Simulation summary

[transition-state theory on rev-vdW-DF2//r²SCAN+rVV10 (no better than guessing on published processes)] bare Ru(0001) versus amorphous Al2O3 with 7.2 OH per nm², initial uptake of tricarbonyl(trimethylenemethane)ruthenium after the inhibitor butanal (100 Pa; a full layer wherever it stays), precursor at 10 Pa (remark: this method missed its lab check on sticking probabilities; first steps on ideal surfaces, not a film's selectivity; one patch of a glass that a learned potential made; the limits are for a further step that takes 1 s or no time; the slab has a lower form; this approach missed its lab check on selectivity; uptake on Al2O3 is rough; uptake on Ru(0001) may be too high): lower bound on the uptake rate on Ru(0001) relative to that on Al2O3 at 150 °C, as log10 = -2.9, lower bound on the uptake rate on Ru(0001) relative to that on Al2O3 at 250 °C, as log10 = -2.2, lower bound on the uptake rate on Ru(0001) relative to that on Al2O3 at 350 °C, as log10 = -1.8, upper bound for the uptake rate on Ru(0001) relative to that on Al2O3, as log10, at 150 °C = 0.9, upper bound for the uptake rate on Ru(0001) relative to that on Al2O3, as log10, at 250 °C = 0.9, upper bound for the uptake rate on Ru(0001) relative to that on Al2O3, as log10, at 350 °C = 1.7